Q: What does DFT (PBE) give for Zr4Mn2C (space group Fd-3m)?
A: The maximum site-projected spin moment is 2.380 μ_B.

Task: estimate the SevenNet-0 (machine-learned potential) result for HoPtBi (space group P4_2/mmc).
Answer: V/N 26 Å3/atom